Simulation summary

When C18H14N2S4 (P21/c) (+1% biaxial strain in the (100) plane, other dimensions held) is calculated with HSE06+D3(BJ) (remark: doubtful), the conduction-band effective mass is 3.10 mₑ.

We ran DFT-r2SCAN on InGaAl2Sb4 (R3m) and found that its conduction-band effective mass is 0.05 mₑ.